compound & symmetry & system & theory & average distance from each atom to its closest neighbor [Å] & separation of the film's two opposite outermost atomic planes [Å] & closest atom–atom distance [Å] \\
\hline
Ti5NbAl6 & Immm, No. 71 & (001) surface plane, 5.9 Å film & r²SCAN & 2.781 & 3.934 & 2.746 \\